Calculated properties

1. CsNa(NH<sub>2</sub>)<sub>2</sub> (P3<sub>2</sub>21): r²SCAN shifted to the HSE06 gap refractive index at 589 nm (across c) 1.64, refractive index at 589 nm (along c) 1.69
2. YMgSc<sub>4</sub>Se<sub>8</sub> (R3m): r²SCAN+rVV10 mean Bader charge (Y) 1.94 e, mean Bader charge (Mg) 1.65 e, mean Bader charge (Sc) 1.78 e, mean Bader charge (Se) -1.34 e